Computed values

Crystal  Case  Functional  Remark  Result
the reaction CHNH2* → CNH2* + H* on Si-terminated PtSi(011) (axes b < a < c)  -  optB88-vdW//rev-vdW-DF2  not checked against measurements; the surface itself rearranges  reaction energy (each species adsorbed separately) 0.38 eV
splitting of chemisorbed CH3NH2 into adsorbed CH3NH and a hydrogen adatom on Al-terminated Al3Ta(110)  -  optB88-vdW//rev-vdW-DF2  not checked against measurements  reaction energy (each species adsorbed separately) -0.26 eV
reaction Al(acac)(CH3)* → Al(CH3)* + acac* on Ru(10-15)  acac: acetylacetonate  r2SCAN+rVV10//rev-vdW-DF2  this method puts whole depositions too far uphill  reaction energy (each species adsorbed separately) 0.20 eV
bare (110) face of molybdenum  reaction [O]* + Mo(CO)6 → [O]Mo(CO)5* + CO at a full inhibitor layer of CF3COOH (bound by CF3COOH → C2OF3* + O* + ½ H2; 3.9 per nm²), less one molecule per cell,, 1.54 nm² supercell  rev-vdW-DF2//r2SCAN+rVV10  not checked against measurements  reaction energy (from the separated reactants to the adsorbed products) 0.27 eV; reaction energy (from the separated reactants to the separated products) 0.80 eV
decomposition of surface-bound COH to surface-bound CO and hydrogen adatom on Ni(111)  -  r2SCAN+rVV10//rev-vdW-DF2  not checked against measurements  reaction energy (each species adsorbed separately) -1.08 eV
β-Si3N4(0001) terminated with 6.0 NH2 and 6.0 NH groups per nm²  reaction N-SiH2(NEt2)* + N → N-SiH2(NEtCHMe)* + NH (hydrogen abstraction by a radical; following N-H* + SiH2(NEt2)2 → N-SiH2(NEt2)* + HNEt2; the grafted Si is bonded to one NH of the surface), 1.50 nm² supercell  HSE06-D3(BJ)//r2SCAN+rVV10  not checked against measurements  reaction energy (from the separated reactants to the separated products) 0.34 eV; reaction energy (from the separated reactants to the adsorbed products, before desorption) 0.16 eV; desorption energy of the gaseous product 0.19 eV
bare (110) face of tungsten  reaction Mo(PhEt)2 → C16H19Mo* + H* (by C-H scission; Mo(PhEt)2 = bis(ethylbenzene)molybdenum) at a full inhibitor layer of acetic acid (bound by AcOH → C2H3O2* + ½ H2; 7.4 per nm²), less one molecule per cell,, 1.48 nm² supercell  r2SCAN+rVV10  not checked against measurements  reaction energy (from the separated reactants to the adsorbed products) 0.86 eV
the reaction BC* → B* + C* on Al-terminated Al3Ti(110)  -  optB88-vdW//rev-vdW-DF2  not checked against measurements; the surface itself rearranges  reaction energy (each species adsorbed separately) 1.54 eV
elementary step SiBr3I* + * → SiBr2I* + Br* on tetragonal MoSi2(112) with Si termination  -  optB88-vdW//rev-vdW-DF2  not checked against measurements; an adsorbate has partly split  reaction energy (each species adsorbed separately) -1.21 eV
clean Si(001)-2×1  reaction H2O(g) → OH* + H* (dissociative adsorption) at neighbouring atoms of two dimers in one row (bare Si and bare Si), 2.36 nm² cell  RPBE//r2SCAN+rVV10  not checked against measurements; the path was followed in a higher electronic state  reaction energy (from the separated reactants to the product) -1.81 eV
amorphous SiO2 with one OH group per six Si atoms (Si36O75H6 model)  reaction Si-OH + H2O → Si-OH + H2O of one molecule with one Si-OH bond, minimum over the sampled bonds of this type  PBE0-D3(BJ) on r2SCAN+rVV10 geometries  the same calculation in r2SCAN+rVV10 missed its lab check on reaction energies; the glass is a bond-switching model; an exchange, so it measures only a rearrangement of the glass  reaction energy (from the free gas and the empty glass, with the by-product removed to the gas, negative if favourable) -0.07 eV
clean TiN(100)  reaction [CH3O]* + Hf(NMe2)4 → NMe2* + [CH3O]Hf(NMe2)3 (Hf(NMe2)4 = tetrakis(dimethylamido)hafnium) at a full inhibitor layer of trimethoxy(propyl)silane (bound by Si(nPr)(OMe)3 → SiC5H13O2* + CH3O*; 1.7 per nm²), 1.78 nm² supercell  r2SCAN+rVV10  not checked against measurements; other bonds change too; the separated products may be too high  reaction energy (from the separated reactants to the separated products) 0.67 eV
OH-terminated α-quartz SiO2(0001) (geminal silanols, 9.7 OH/nm²)  etch step (*O)Si(OH)3 + H2O(g) + NH3(g) → *OH + NH3(g) + Si(OH)4(g) (H2O breaking the last Si-O back bond, with NH3 as the proton's relay; once the site has reacted with 1 H2O), 1.44 nm² surface cell  HSE06-D3(BJ)//r2SCAN+rVV10 with a ωB97M-V cluster correction  not checked against measurements; other bonds change too  reaction energy (from the separated reactants to the separated products) 0.86 eV; reaction energy (from the separated reactants to the adsorbed products, before desorption) -0.57 eV; desorption energy of both gaseous products 1.43 eV
CHOH* → HCO* + H* on Ru/Si-terminated RuSi(110) with the CsCl structure  -  optB88-vdW//rev-vdW-DF2  not checked against measurements  reaction energy (each species adsorbed separately) -0.18 eV
surface reaction cyclo[CH(SiH)CHCHCHCH]* → (C5H5)* + SiH* over the Ni/Si-terminated (111) plane of NiSi  -  rev-vdW-DF2  not checked against measurements  reaction energy (each species adsorbed separately) -0.94 eV
amorphous carbon-doped silicon oxide (SiCOH) with a methyl/Si molar ratio of two thirds (represented by Si27C18O45H54)  reaction Si-CH3 + HBr → Si-Br + CH4 of one molecule with one Si-CH3 bond, average of 3 typical bonds  PBE0-D3(BJ) on r2SCAN+rVV10 geometries  the same calculation in r2SCAN+rVV10 missed its lab check on reaction energies; the glass is a bond-switching model  reaction energy (from the free gas and the empty glass, with the by-product removed to the gas, negative if favourable) -0.97 eV
decomposition of surface-bound HN(CH3)2 to surface-bound CH3NHCH2 and hydrogen adatom on Ir(111)  -  RPBE//rev-vdW-DF2  not checked against measurements  reaction energy (each species adsorbed separately) -0.12 eV
the reaction SiCl2F2* → SiClF2* + Cl* on Ni-terminated δ-Ni2Si(100) (axes b < a < c)  -  optB88-vdW//rev-vdW-DF2  not checked against measurements  reaction energy (each species adsorbed separately) -1.09 eV
SiCH3* dissociation to CH3* + Si* at the Si-terminated NbSi2(10-12) surface  -  r2SCAN+rVV10//rev-vdW-DF2  not checked against measurements  reaction energy (each species adsorbed separately) 0.21 eV
CHCHCHC* → CHCHCH* + C* on Si-terminated tetragonal WSi2(112)  -  r2SCAN+rVV10//rev-vdW-DF2  not checked against measurements; the surface itself rearranges  reaction energy (each species adsorbed separately) 0.92 eV
amorphous Al2O3 with 7.2 OH/nm²  reaction C4H10O3P* + H* → C4H10 + HO3P* at a full inhibitor layer of butylphosphonic acid (bound by BuPO3H2 + OH* → PC4H10O3* + H2O; 5.4 per nm²), 1.11 nm² supercell  r2SCAN+rVV10  this method missed its lab check on layers' densities and losses; one patch of a glass that a learned potential made; other bonds change too; the slab has a lower form  reaction energy (to the adsorbed products) -1.23 eV; reaction energy (to the separated products) -1.01 eV; desorption energy of the gaseous product 0.22 eV
splitting of chemisorbed Ru(OH) into adsorbed RuO and a hydrogen adatom on Al-terminated RuAl(100)  -  r2SCAN+rVV10//rev-vdW-DF2  this method puts whole depositions too far uphill  reaction energy (each species adsorbed separately) 0.07 eV
reaction CH2CHCH2O* + O* → CH2CHCHO* + OH* on the Rh(111) surface  -  r2SCAN+rVV10//rev-vdW-DF2  not checked against measurements; the slab's lower magnetic state isn't used  reaction energy (each species adsorbed separately) -0.48 eV
splitting of chemisorbed CH3C(CH2)OH into adsorbed CH3C(CH)OH and a hydrogen adatom on Si-terminated CoSi2(111)  -  RPBE//rev-vdW-DF2  not checked against measurements  reaction energy (each species adsorbed separately) -0.11 eV